Simulation summary

scalar-relativistic PBE0 gives an isolated pair of neutral Be and Hg atoms (lowest electronic state found, head-on collision, by centre-of-mass energy) (remark: not checked against measurements) a turning-point distance for a collision energy of 1 eV of 1.965 angstrom, a turning-point distance for a collision energy of 3 eV of 1.707 angstrom, a turning-point distance for a collision energy of 10 eV of 1.395 angstrom, a turning-point distance for a collision energy of 30 eV of 1.111 angstrom, a turning-point distance for a collision energy of 100 eV of 0.835 angstrom and a turning-point distance for a collision energy of 300 eV of 0.607 angstrom.
scalar-relativistic LDA predicts that the Ne–Se pair (neutral atoms, isolated) (lowest electronic state found, head-on collision, vs. center-of-mass energy) (remark: not checked against measurements) has a turning-point distance for a collision energy of 1 eV of 2.042 angstrom, a turning-point distance for a collision energy of 3 eV of 1.646 angstrom, a turning-point distance for a collision energy of 10 eV of 1.344 angstrom, a turning-point distance for a collision energy of 30 eV of 1.104 angstrom, a turning-point distance for a collision energy of 100 eV of 0.865 angstrom and a turning-point distance for a collision energy of 300 eV of 0.657 angstrom.
scalar-relativistic r2SCAN predicts that the As–Sb pair (neutral atoms, isolated) (lowest electronic state found, head-on collision, vs. center-of-mass energy) (remark: not checked against measurements) has a turning-point distance for a collision energy of 1 eV of 1.845 angstrom, a turning-point distance for a collision energy of 3 eV of 1.776 angstrom, a turning-point distance for a collision energy of 10 eV of 1.627 angstrom, a turning-point distance for a collision energy of 30 eV of 1.417 angstrom, a turning-point distance for a collision energy of 100 eV of 1.142 angstrom and a turning-point distance for a collision energy of 300 eV of 0.904 angstrom.
scalar-relativistic MP2 gives the Kr–Ag pair (neutral atoms, isolated) (lowest electronic state found, head-on collision, vs. center-of-mass energy) (remark: not checked against measurements; less sure, as one determinant describes the pair poorly) a turning-point distance for a collision energy of 1000 eV of 0.665 angstrom.
scalar-relativistic Hartree-Fock gives the V–Ni pair (neutral atoms, isolated) (lowest electronic state found, head-on collision, vs. center-of-mass energy) (remark: not checked against measurements) a turning-point distance for a collision energy of 3000 eV of 0.3545 angstrom.
scalar-relativistic MP2 gives an isolated pair of neutral Co and Hf atoms (lowest electronic state found, head-on collision, by centre-of-mass energy) (remark: not checked against measurements) a turning-point distance for a collision energy of 300 eV of 0.837 angstrom.
scalar-relativistic CCSD(T) predicts that an isolated pair of neutral K and Nb atoms (lowest electronic state found, head-on collision, by centre-of-mass energy) (remark: not checked against measurements; less sure, as one determinant describes the pair poorly) has a turning-point distance for a collision energy of 1 eV of 2.207 angstrom and a turning-point distance for a collision energy of 3 eV of 1.942 angstrom.
scalar-relativistic MP2 gives the Ti–Tc pair (neutral atoms, isolated) (lowest electronic state found, head-on collision, vs. center-of-mass energy) (remark: not checked against measurements; far from CCSD(T), as second order isn't enough) a turning-point distance for a collision energy of 30 eV of 1.188 angstrom.
scalar-relativistic PBE0 gives the Sc–Te pair (neutral atoms, isolated) (lowest electronic state found, head-on collision, vs. center-of-mass energy) (remark: not checked against measurements) a turning-point distance for a collision energy of 1000 eV of 0.608 angstrom and a turning-point distance for a collision energy of 3000 eV of 0.4199 angstrom.
scalar-relativistic LDA gives the F–Lu pair (neutral atoms, isolated) (lowest electronic state found, head-on collision, vs. center-of-mass energy) (remark: not checked against measurements) a turning-point distance for a collision energy of 1 eV of 1.361 angstrom, a turning-point distance for a collision energy of 3 eV of 1.328 angstrom, a turning-point distance for a collision energy of 10 eV of 1.240 angstrom, a turning-point distance for a collision energy of 30 eV of 1.092 angstrom, a turning-point distance for a collision energy of 100 eV of 0.878 angstrom and a turning-point distance for a collision energy of 300 eV of 0.685 angstrom.
scalar-relativistic r2SCAN predicts that an isolated pair of neutral Ge and Sr atoms (lowest electronic state found, head-on collision, by centre-of-mass energy) (remark: not checked against measurements) has a turning-point distance for a collision energy of 1 eV of 2.138 angstrom, a turning-point distance for a collision energy of 3 eV of 1.961 angstrom, a turning-point distance for a collision energy of 10 eV of 1.672 angstrom, a turning-point distance for a collision energy of 30 eV of 1.397 angstrom, a turning-point distance for a collision energy of 100 eV of 1.096 angstrom and a turning-point distance for a collision energy of 300 eV of 0.837 angstrom.
scalar-relativistic LDA gives an isolated pair of neutral O and Si atoms (lowest electronic state found, head-on collision, by centre-of-mass energy) (remark: not checked against measurements) a turning-point distance for a collision energy of 1000 eV of 0.3171 angstrom and a turning-point distance for a collision energy of 3000 eV of 0.1871 angstrom.